Simulation summary

DFT-r2SCAN predicts that Sr2Pt4InAs3 [P-4m2] has a magnitude of CQ(In) of 181 MHz and a highest In NQR frequency of 30.1 MHz. DFT-r2SCAN gives Al2 La3 Zn1 [#164] a plasma energy of 2.71 eV, a root-mean-square Fermi velocity of 3.04 ×10⁵ m/s, a ρ0 × λ of 25.5 ×10⁻¹⁶ Ω m², a lowest plasma frequency ωp of 2.63 eV, a maximum Drude plasma frequency of 2.86 eV and a resistivity–mean free path product along the best axis of 23.5 ×10⁻¹⁶ Ω m².